With PBEsol, we obtain for AcAl2 in P6/mmm a magnetization M of 0.0 μB/atom.
Calculations on Hf2Ta4Rh5Ir2Sb7 in C2 with MS2 yield a magnetization M of 0.0 μB/atom.
Calculations on Mg16ReSb7N24 in Pm with r²SCANh yield a magnetization M of 0.0 μB/atom.
Calculations on Sc2TaS6 in C2/m with r²SCAN+D4 yield a magnetization M of 0.0 μB/atom.
With r²SCAN, we obtain for Y2S3 in R-3c a magnetization M of 0.0 μB/atom.
With r²SCAN, we obtain for Ni6Cu3Ga2Si in P-3m1 a magnetization M of 0.0 μB/atom.
Calculations on Hf8CN4 in R-3m with r²SCAN yield a magnetization M of 0.0 μB/atom.
With r²SCAN, we obtain for RhBO3 in Pnma a magnetization M of 0.0 μB/atom.
With r²SCAN, we obtain for MgMoB4 in Immm a magnetization M of 0.0 μB/atom.
Calculations on TmRu in Pm-3m with r²SCAN (remark: 4f moments left out) yield a magnetization M of 0.0 μB/atom.
Calculations on Hf7Se12S2 in P-3 with r²SCAN+rVV10 yield a magnetization M of 0.0 μB/atom.
Calculations on CdGa4Sb4Se in R3m with r²SCAN+rVV10 yield a magnetization M of 0.0 μB/atom.